With DFT-r2SCAN, we obtain for a Sc$_{\mathrm{Ga}}$-Be$_{\mathrm{i}}$ pair in wurtzite gallium nitride (space group P6$_{3}$mc) (charge state +2) (remark: such values missed their lab check, which had only other elements) an initial-state Ga 2p binding-energy shift from the perfect crystal (mean over 2 atoms 2.0 Å from the defect's centre) of 1.37 eV, an initial-state Ga 2p binding-energy shift from the perfect crystal (one atom 2.2 Å from the defect's centre) of 1.04 eV, an initial-state Ga 2p binding-energy shift from the perfect crystal (mean over 2 atoms 3.8 Å from the defect's centre) of 1.00 eV and an initial-state Ga 2p binding-energy shift from the perfect crystal (one atom 3.9 Å from the defect's centre) of 1.35 eV.
With DFT-r2SCAN, we obtain for a C$_{\mathrm{O}}$-Sn$_{\mathrm{Ga}}$ pair in monoclinic gallium(III) oxide (q = -1, sites: O (4 Ga at 1.87–2.07 Å) and Ga (6 O at 1.94–2.07 Å)) (remark: such values missed their lab check, which had only other elements) an initial-state Ga 2p binding-energy shift from the perfect crystal (one atom 2.3 Å from the defect's centre) of -0.87 eV, an initial-state Ga 2p binding-energy shift from the perfect crystal (one atom 2.4 Å from the defect's centre) of -0.74 eV and an initial-state Ga 2p binding-energy shift from the perfect crystal (one atom 2.5 Å from the defect's centre) of -0.97 eV.
With DFT-r2SCAN, we obtain for an As$_{\mathrm{Ga}}$-Si$_{\mathrm{Ga}}$ pair in ZB gallium arsenide (charge state +1) (remark: such values missed their lab check, which had only other elements; one k-point can split like atoms by about 0.3 eV) an initial-state Ga 2p binding-energy shift from the perfect crystal (mean over 2 atoms 3.5 Å from the defect's centre) of 0.40 eV, an initial-state Ga 2p binding-energy shift from the perfect crystal (one atom 4.5 Å from the defect's centre) of 0.26 eV, an initial-state Ga 2p binding-energy shift from the perfect crystal (mean over 2 atoms 5.3 Å from the defect's centre, the lower in value of 2 sorts there) of 0.18 eV, an initial-state Ga 2p binding-energy shift from the perfect crystal (mean over 3 atoms 5.3 Å from the defect's centre, the higher in value of 2 sorts there) of 0.28 eV and an initial-state Ga 2p binding-energy shift from the perfect crystal (one atom 6.0 Å from the defect's centre) of 0.12 eV.